At the HSE06 level, Al2GeS in I-42d (pressure: 6 GPa) shows an average electron effective mass of 0.29 m₀.
According to PBEsol, the tantalum tungsten germanide Ta2WGe2 in P4/mbm has an average volume per atom of 15.9 Å³/atom.